DFT results

When the product complex of the gas-phase ligand exchange TiF4 + Al(C2H5)3 → Ti(C2H5)F3 + Al(C2H5)2F (singlet) is calculated with r2SCAN-D4//ωB97X-D3(BJ) (remark: not checked against measurements), the enthalpy at 298 K with respect to the infinitely separated reactants is -141.8 kJ mol⁻¹.
We ran PBEsol ΔSCF on r2SCAN+rVV10 geometries on an O atom (in Cl3OW; bonded to W, and to Ir of the surface) of reacted WOCl4 (split into Cl3OW (on Ir) and Cl (on Ir)) on adsorbate-free Ir (111) facet (adsorption density 0.98 nm⁻²) (remark: not checked against measurements; other products may be lower) and found that its O 1s binding energy shift relative to O bonded to W in gas-phase WOCl4 (work function of the adsorbate-free surface added) is -2.73 eV.
We ran ωB97M-V//ωB97X-D3(BJ) on gaseous AlMe2(CH2SiMe3) (name: dimethyl(trimethylsilylmethyl)aluminium) and found that its energy of the relaxed cation relative to the cation at the neutral geometry is -0.83 eV.
When the reaction O-H* + MoCl5 → O-MoCl4* + HCl at a full inhibitor layer of butyltrihydroxysilane (bound by Si(nBu)(OH)3 + H* → SiC4H11O2* + H2O; 2.8 per nm²), less one molecule per cell, on amorphous SiO2 with 4.1 OH/nm² (1.45 nm² supercell, gas pressure 10 Pa) is calculated with transition-state theory on rev-vdW-DF2//r2SCAN+rVV10 (remark: not checked against measurements; one patch of a glass that a learned potential made; the slab has a lower form; with estimated vibrations), the log10(r_net / s⁻¹) per site at 250 °C, competing reactions neglected is -2.4, the log10(r_net / s⁻¹) per site at 400 °C, competing reactions neglected is -2.2 and the log10(r_net / s⁻¹) per site at 550 °C, competing reactions neglected is -2.1.
We ran PBEsol on HSE06 geometries on a substitutional zinc impurity in silicon (charge -1, spin 1/2, about Cs symmetry, nucleus: Si with 4 Si at 2.36 Å, 7.73 Å from the atom with the most spin, mean of 2 alike) (remark: the isotropic part lacks core polarization) and found that its ²⁹Si isotropic hyperfine coupling constant is -4.55 MHz and its ²⁹Si anisotropic hyperfine parameter b (with A∥ = a + 2b) is -1.67 MHz.
When a gold interstitial defect in monoclinic hafnium oxide [P21/c] (Δμ_i = 0 for all elements, relative to the elemental phases) is calculated with hybrid DFT (HSE06) (remark: a lower state may be missing; not checked against measurements), the defect formation energy at mid-gap is 6.00 eV, the defect charge state q (E_F at midgap) is 1 e, the formation energy in the +3 charge state with the Fermi level at the valence band maximum is -1.06 eV, the formation energy in the +1 charge state with the Fermi level at the valence band maximum is 3.15 eV and the formation energy in the -1 charge state with the Fermi level at the valence band maximum is 10.87 eV.
We ran BEEF-vdW on rev-vdW-DF2 geometries on an ordered monolayer of the thiol C6H6S (R-SH → RS* + H*, R = phenyl, H* on a surface anion) on bare (-111) surface of the monoclinic polymorph of ZrO2 (grafting density 2.25 molecules/nm², 1 per simulation cell) (remark: not checked against measurements) and found that its per-molecule reaction energy ΔE_r (from the uncoated surface and gaseous reactant, ΔE_r < 0 favorable) is -1.39 eV.
When a Ga atom (with a share of the trapped electrons; neighbours O at 1.84, 1.96 and 1.99 Å; nearest metal Ga at 2.46 Å; 3.64 Å from the defect) at interstitial H (charge -1; as a hydroxyl; nearest metals Zn at 2.6 Å, In at 2.6 Å, In at 2.7 Å, Ga at 3.0 Å and In at 3.4 Å) in amorphous InGaZnO4 generated with a cooling rate of 270 K/ps is calculated with HSE06 ΔSCF on r2SCAN geometries (remark: not checked against measurements; a learned potential made the glass; metals trap two of the electrons, and in HSE06 such forms are almost never as stable as charge +1; without the cell's charged background, about 0.2 eV higher per unit of positive charge), the Ga 2p BE shift vs. mean Ga BE of the defect-free film is 0.05 eV.